First-principles data

Formula & Case & Theory & Remark & E$_{form}$ [eV] & measured \\
\hline
gray tin (tin) & neutral Vac$_\text{Sn}$ defect, 32-atom supercell, elemental reference states & DFT-LDA & doubtful: it includes the strain energy of another functional's geometry & 2.34 & Sn (I41/amd): vacancy formation energy 0.5 eV (polycrystal, cast sample, positron annihilation) \\